First-principles data

formula; symmetry; system; theory; remark; result
HfSiO4; I41/amd; Al on Si's site next to Ti on Hf's site, charge 0, spin 1/2, about Cs symmetry, nucleus: Si with 4 O at 1.63 Å, 3.19 Å from the atom with the most spin; PBEsol on HSE06 geometries; -; local spin population from Voronoi analysis -0.002 electrons
A-type La2O3; -; nearest-neighbor H_i–Y_La pair, charge 0, spin 1/2, about Cs symmetry, nucleus: La with 7 O at 2.35 to 2.74 Å, 4.81 Å from the atom with the most spin, mean of 2 alike; PBEsol on HSE06 geometries; this charge is never the stable one; local spin population from Voronoi analysis 0.005 electrons
monoclinic HfO2; P21/c; In on Hf's site next to Si on Hf's site, charge 0, spin 1/2, about C1 symmetry, nucleus: Si with 5 O at 1.67 to 1.84 Å, part of the defect, 1.73 Å from the atom with the most spin; r2SCAN on HSE06 geometries; a lower, rearranged state exists; local spin population from Voronoi analysis -0.004 electrons
C-type Y2O3; -; nearest-neighbor Hf_Y–Hf_Y pair, charge -1, spin 1/2, on the Y site with 6 O at a mean 2.28 Å and the Y site with 6 O at a mean 2.28 Å, about C1 symmetry, nucleus: Y with 6 O at 2.28 to 2.36 Å, 3.84 Å from the atom with the most spin; r2SCAN on HSE06 geometries; -; local spin population from Voronoi analysis 0.133 electrons
wurtzite GaN; P6_3mc; nearest-neighbor Mn_Ga–In_Ga pair, charge +1, spin 3/2, about C1 symmetry, nucleus: Mn with 4 N at 1.86 to 1.93 Å, part of the defect and with the most spin; r2SCAN on HSE06 geometries; -; local spin population from Voronoi analysis 2.892 electrons
Si-I; -; nearest-neighbor Co_i–Sn_Si pair, charge +1, spin 1, about C2v symmetry, nucleus: Si with 4 Si at 2.35 to 2.36 Å, 4.53 Å from the atom with the most spin, mean of 4 alike; PBEsol on HSE06 geometries; -; local spin population from Voronoi analysis 0.015 electrons
ZB InP; -; In_P, charge +2, spin 1, about C3v symmetry, nucleus: In with 4 In at 2.85 to 3.34 Å, part of the defect and with the most spin; HSE06; the ground state is unsure; "local spin population from Voronoi analysis 0.647 electrons; site-projected net spin of s character (PAW sphere) 0.003 electrons; p contribution to the site's PAW-sphere spin magnetisation 0.590 electrons; d-projected spin magnetization within the atom's PAW sphere 0.017 electrons"
rutile GeO2; P42/mnm; Fe on Ge's site, charge +1, spin 3/2, about D2h symmetry, nucleus: Ge with 6 O at 1.87 to 1.97 Å, 3.47 Å from the atom with the most spin, mean of 4 alike; r2SCAN on HSE06 geometries; -; local spin population from Voronoi analysis 0.001 electrons
alpha-Al2O3; R-3c; Os on Al's site, charge +1, spin 1, about C1 symmetry, nucleus: Os with 6 O at 1.94 to 2.02 Å, part of the defect and with the most spin; r2SCAN on HSE06 geometries; not fully relaxed; local spin population from Voronoi analysis 1.440 electrons
rutile SnO2; -; Y_Sn, charge 0, spin 1/2, about Cs symmetry, nucleus: Sn with 6 O at 2.03 to 2.08 Å, 4.96 Å from the atom with the most spin, mean of 2 alike; PBEsol on HSE06 geometries; -; local spin population from Voronoi analysis -0.001 electrons
beta-Si3N4; P6_3/m; Pb_Si, charge -1, spin 1/2, about Cs symmetry, nucleus: Si with 4 N at 1.70 to 1.73 Å, 5.89 Å from the atom with the most spin, mean of 2 alike; PBEsol on HSE06 geometries; this charge is never the stable one; local spin population from Voronoi analysis 0.003 electrons
diamond (C); -; nearest-neighbor N_C–Be_C pair, charge +1, spin 1, about C3v symmetry, nucleus: C with 4 C at 1.49 to 1.55 Å, 1.49 Å from the atom with the most spin, mean of 3 alike; r2SCAN on HSE06 geometries; -; local spin population from Voronoi analysis 0.007 electrons
InGaZnO4; P2/m; Os_Ga, Ga and Zn ordered in rows, charge 0, spin 3/2, about Cs symmetry, nucleus: Os with 5 O at 1.95 to 2.22 Å, part of the defect and with the most spin; PBEsol on HSE06 geometries; -; local spin population from Voronoi analysis 2.002 electrons
rutile TiO2; -; Co_Ti, charge +2, spin 3/2, about Cs symmetry, nucleus: Ti with 6 O at 1.82 to 2.17 Å, 2.17 Å from the atom with the most spin; r2SCAN on HSE06 geometries; a lower, rearranged state exists; local spin population from Voronoi analysis -0.029 electrons
3C-GaP; -; P_Ga, charge +1, spin 1/2, about C3v symmetry, nucleus: Ga with 4 P at 2.36 Å, 5.87 Å from the atom with the most spin, mean of 3 alike; PBEsol on HSE06 geometries; -; local spin population from Voronoi analysis 0.009 electrons
wurtzite AlN; P63mc; Si on Al's site next to interstitial N, charge -1, spin 1/2, about C1 symmetry, nucleus: Si with 4 N at 1.71 to 1.85 Å, part of the defect and with the most spin; PBEsol on HSE06 geometries; this charge is never the stable one; local spin population from Voronoi analysis 0.277 electrons